{"formula": "OH-terminated α-Al₂O₃(0001) with a bridging-OH coverage of 15.3 per nm²", "case": "reaction O-H* + Zr(NMe2)4 → O-Zr(NMe2)3* + HNMe2 (first ligand exchange), cell cross-section 1.37 nm² parallel to the surface", "xc": "RPBE//r2SCAN+rVV10", "remark": "not checked against measurements", "reactant adsorption energy (negative if bound) [eV]": 1.25, "net reaction energy including product desorption, from separated reactants to separated products [eV]": -0.19, "reaction energy ΔE, separated reactants → adsorbed products (before desorption) [eV]": 1.17}
{"formula": "amorphous SiO₂ with 4.1 × 10¹⁴ Si-CH₃ groups/cm²", "case": "etch step (*O)2Si(CH3)2 + HF(g) → (*O)2SiF(CH3) + CH4(g) (HF replacing CH3), Si site with initial bond lengths Si-O 1.64, 1.65 Å and Si-C 1.84, 1.85 Å, breaking the 1.84 Å bond, 1.45 nm² cell", "xc": "HSE06-D3(BJ)//r2SCAN+rVV10", "remark": "not checked against measurements; one patch of a glass that a learned potential made; one site of one small amorphous model", "E_ads of the reactant (negative if bound) [eV]": -0.39}
{"formula": "clean 2×1-reconstructed Si(001) surface with one C impurity just beneath the reaction site", "case": "reaction AsH3(g) → AsH2* + H* (dissociative adsorption) at the two atoms of one dimer (bare Si and bare Si), cell cross-section 2.36 nm² parallel to the surface", "xc": "r2SCAN+rVV10", "remark": "not checked against measurements", "reactant adsorption energy (negative if bound) [eV]": -0.83, "ΔE_rxn from the separated reactants to the product [eV]": -2.67}
{"formula": "stepped Si(001)-(2×1) with rebonded SB steps, H-terminated except at the reaction site", "case": "reaction AsH2C(CH3)3(g) → AsHC(CH3)3* + H* (dissociative adsorption) at two neighbouring rebonded atoms at a step's foot (bare Si and bare Si), cell cross-section 4.73 nm² parallel to the surface", "xc": "r2SCAN+rVV10", "remark": "not checked against measurements", "reactant adsorption energy (negative if bound) [eV]": -1.27, "ΔE_rxn from the separated reactants to the product [eV]": -2.94}
{"formula": "clean Si(001)-2×1 with a single Ge atom at the nearest non-bonded equivalent surface site", "case": "reaction SiH4(g) → SiH3* + H* (dissociative adsorption) at the two atoms of one dimer (bare Si and bare Si), cell cross-section 2.36 nm² parallel to the surface", "xc": "RPBE//r2SCAN+rVV10", "remark": "not checked against measurements", "reactant adsorption energy (negative if bound) [eV]": 0.15, "ΔE_rxn from the separated reactants to the product [eV]": -1.66}
{"formula": "H/GaN(0001)", "case": "reaction CH3(g) + H* → CH4(g) (abstraction by a radical) at a surface Ga atom, 0.75 ML H coverage, 1.05 nm² surface cell", "xc": "r2SCAN+rVV10", "remark": "not checked against measurements", "reactant adsorption energy (negative if bound) [eV]": -0.90, "net reaction energy including product desorption, from separated reactants to separated products [eV]": -1.11, "reaction energy ΔE, separated reactants → adsorbed products (before desorption) [eV]": -1.47, "desorption energy of the gaseous product [eV]": 0.36}
{"formula": "otherwise hydrogen-covered germanium (001)-(2×1) surface", "case": "reaction SiHCl3(g) → SiHCl2* + Cl* (dissociative adsorption) at the two atoms of one dimer (bare Ge and bare Ge), cell cross-section 2.56 nm² parallel to the surface", "xc": "r2SCAN+rVV10", "remark": "not checked against measurements", "reactant adsorption energy (negative if bound) [eV]": -0.38, "ΔE_rxn from the separated reactants to the product [eV]": -1.65}